In substituting for Sn in TiSnS4 [Imma] (1 in 6) was studied in GGA-PBE, where its calculated highest occupied to lowest unoccupied eigenvalue gap equals 0.000 eV.
Within HSE, a neutral single vacancy (V_{Si}) (site 2 of 3) in open-framework Si (Si24) (36-site supercell) is found to have a calculated highest occupied to lowest unoccupied eigenvalue gap of 0.000 eV and a maximum local spin moment of 0.185 μB.
SnGeSSe3 [P3m1] was studied in LDA, where its calculated highest occupied to lowest unoccupied eigenvalue gap equals 0.019 eV.
Within HSE, In4P3Sb [P3m1] (remark: doubtful: the step to a band edge, which was taken from another method's bands, may not hold here) is found to have a calculated highest occupied to lowest unoccupied eigenvalue gap of 0.000 eV.
Within PBE+D3(BJ), a neutral native Cd interstitial (Cd_{i}) in Cd3SSeTe [P3m1] (24-site supercell) is found to have a calculated highest occupied to lowest unoccupied eigenvalue gap of 0.000 eV.
Sb2Te3 [R-3m] was studied in HSE, where its calculated highest occupied to lowest unoccupied eigenvalue gap equals 0.162 eV.
A neutral F interstitial defect (F_{i}) in GaAs [I-4m2] (biaxially strained by +1% in the (001) plane, cell of 32 atoms) was studied in LDA, where its calculated highest occupied to lowest unoccupied eigenvalue gap equals 0.000 eV.
A Sb-on-Se substitution (Sb_{Se}) in Sn2S3Se [P3m1] (sublattice concentration 1/4) was studied in r2SCAN+D3(BJ), where its calculated highest occupied to lowest unoccupied eigenvalue gap equals 0.000 eV.
Sc5Al2N7 [R-3m] was studied in LDA, where its calculated highest occupied to lowest unoccupied eigenvalue gap equals 0.195 eV.
Within PBE0, a neutral P interstitial in Na2PS3 [C2/m] (36-atom cell) is found to have a calculated highest occupied to lowest unoccupied eigenvalue gap of 2.138 eV, a total spin magnetic moment of the cell of 1 μB and a maximum local spin moment of 0.495 μB.
A Ti-on-Ga substitution (Ti_{Ga}) (next to 4 P) in In4Ga2P3Sb3 [P3m1] (x_Ti = 25%) was studied in GGA-PBE, where its calculated highest occupied to lowest unoccupied eigenvalue gap equals 0.000 eV.
Within revPBE, RuSbAs [Pmn21] (-1% biaxial strain in the (010) plane, indexed on the ordered cell) is found to have a calculated highest occupied to lowest unoccupied eigenvalue gap of 0.108 eV.
Within optB88-vdW, a neutral Ge-on-Sn antisite (Ge_{Sn}) (next to 2 Ge and 2 Si) in Sn3Si3Ge10 [Imm2] (32-site supercell) is found to have a calculated highest occupied to lowest unoccupied eigenvalue gap of 0.000 eV.
A substitutional Ga atom (Ga_{Ge}) in Ge [R-3m] (6.25% Ga doping, +1.6% biaxial strain in the (111) plane) was studied in GGA-PBE, where its calculated highest occupied to lowest unoccupied eigenvalue gap equals 0.000 eV.
Within LDA, a neutral Sn vacancy (V_{Sn}) in SnSi11 [R3] (48-site supercell) is found to have a calculated highest occupied to lowest unoccupied eigenvalue gap of 0.000 eV.
A neutral O vacancy (site 3 of 4) in Mg4CdCuO6 [P2/m] (24-atom cell) was studied in PBEsol0 (remark: doubtful), where its calculated highest occupied to lowest unoccupied eigenvalue gap equals 0.000 eV, its total spin magnetic moment of the cell equals 0.500 μB and its maximum local spin moment equals 0.209 μB.
Within rev-vdW-DF2, Bi substituting for Mo in WMoTe4 [P-3m1] (25% Bi) is found to have a calculated highest occupied to lowest unoccupied eigenvalue gap of 0.000 eV.
Within GGA-PBEsol, a Si-on-Al substitution (Si_{Al}) (site 2 of 3) in Ga2Al3As3Sb2 [Cm] (sublattice concentration 1/9) is found to have a calculated highest occupied to lowest unoccupied eigenvalue gap of 0.000 eV.
A P-on-Sb substitution (P_{Sb}) (site 2 of 2) in Ga4Sb3Bi [P-4m2] (sublattice concentration 1/12) was studied in GGA-PBE, where its calculated highest occupied to lowest unoccupied eigenvalue gap equals 0.000 eV.
Within LDA, a Sb-on-Ge substitution (Sb_{Ge}) (site 4 of 4) in Sn3Ge4Si5 [P3m1] (sublattice concentration 1/12) is found to have a calculated highest occupied to lowest unoccupied eigenvalue gap of 0.000 eV.
Pb substituting for In (next to 1 As and 3 Sb) in In2AlAsSb2 [P3m1] (under +2% of biaxial strain in the (0001) plane (on the ordered crystal's own axes), 1 in 8) was studied in GGA-PBEsol, where its calculated highest occupied to lowest unoccupied eigenvalue gap equals 0.000 eV.
C substituting for N (site 3 of 3) in YSc2N3 [P-3m1] (5.56% C) was studied in PW91, where its calculated highest occupied to lowest unoccupied eigenvalue gap equals 0.000 eV.
InGaSb2 [P3m1] was studied in SCAN, where its calculated highest occupied to lowest unoccupied eigenvalue gap equals 0.000 eV.
Within HSEsol, a Br-on-S substitution (Br_{S}) in MoSTe [P-3m1] (sublattice concentration 1/8) (remark: doubtful: the step to a band edge, which was taken from another method's bands, may not hold here) is found to have a calculated highest occupied to lowest unoccupied eigenvalue gap of 0.000 eV.